Simulation summary

* amorphous InGaZnO4, Ga atom (bonded to 4 O; 3.66 Å from the defect) at an O vacancy (charge 0; the missing O was bonded to 2 In and 1 Ga; nearest metals In at 1.4 Å, Ga at 1.7 Å, In at 2.2 Å, Ga at 3.7 Å and Ga at 3.7 Å): r²SCAN (remark: such values missed their lab check; a learned potential made the glass) ⁷¹Ga NMR quadrupolar coupling parameter C_Q 10.2 MHz, asymmetry η_Q of the quadrupole coupling tensor 0.41